First-principles data

When orthorhombic Cl₃FFeTl₂ (Immm, #71) is calculated with r²SCAN (remark: not the ground state), the enthalpy of formation is -1.43 eV atom⁻¹.

When rhombohedral MoO₈PbTl₂W (R3m, #160) is calculated with r²SCAN, the enthalpy of formation is -1.85 eV atom⁻¹.